{"formula": "Pd2AuZn3", "sg": "P4/mmm", "case": "+1.5% biaxial strain in the (001) plane, other dimensions held", "xc": "PET-OMAD-S (machine-learned potential)", "strain energy Es [meV atom⁻¹]": 5.802, "mean in-plane normal stress in the tension-positive convention [GPa]": 4.186}
{"formula": "Sn2OFBr", "sg": "Cmme, orthorhombic", "case": "shear strain of +1.8% between the [010] and [001] directions", "xc": "DFT (LDA)", "strain energy Es [meV atom⁻¹]": 0.395, "shear stress τ [GPa]": 0.348}
{"formula": "NbMnRuIr", "sg": "F-43m, cubic", "case": "(111) in-plane biaxial strain of +0.5%", "xc": "PET-OMat-S (machine-learned potential)", "strain energy Es [meV atom⁻¹]": 1.063, "mean in-plane normal stress in the tension-positive convention [GPa]": 2.196}
{"formula": "Ga2Se2S", "sg": "Cm, monoclinic", "case": "(100) in-plane biaxial strain of -3%", "xc": "rVV10", "strain energy Es [meV atom⁻¹]": 14.58, "mean in-plane normal stress in the tension-positive convention [GPa]": -3.321}
{"formula": "SrMgAgSn2", "sg": "I-4m2, tetragonal", "case": "[001] axis strained uniaxially by +1.5%", "xc": "SevenNet-l3i5 (machine-learned potential)", "strain energy Es [meV atom⁻¹]": 0.712, "σ (uniaxial, tension positive) [GPa]": 0.543}
{"formula": "Mg2Cd3SSe4", "sg": "R3m", "case": "+0.75% biaxial strain in the (0001) plane", "xc": "DFT-r2SCAN", "strain energy Es [meV atom⁻¹]": 0.854, "mean in-plane normal stress in the tension-positive convention [GPa]": 0.668}
{"formula": "K2LaYO4", "sg": "P2/m, monoclinic", "case": "shear strain of +1.12% between the [010] and [001] directions", "xc": "DFT-PBEsol", "strain energy Es [meV atom⁻¹]": 0.216, "shear stress τ [GPa]": 0.365}
{"formula": "SiO2", "sg": "C2221, orthorhombic", "case": "shear strain of +2.4% between the [100] and [010] directions", "xc": "MACE-MPA-0 (machine-learned potential)", "strain energy Es [meV atom⁻¹]": 0.618, "shear stress τ [GPa]": 0.539}